DFT results

When Ba₂ErRuO₆ [Fm3̄m, cubic] is calculated with r2SCAN, the field gradient Vzz (Ba) is 0.181 ×10²¹ V/m², the field gradient's asymmetry (Ba) is 0.00, the quadrupole coupling size (Ba) is 1.03 MHz, the highest NQR line (Ba) is 0.516 MHz, the field gradient Vzz (Ru) is 0.00 ×10²¹ V/m² and the field gradient Vzz (O) is 5.31 ×10²¹ V/m².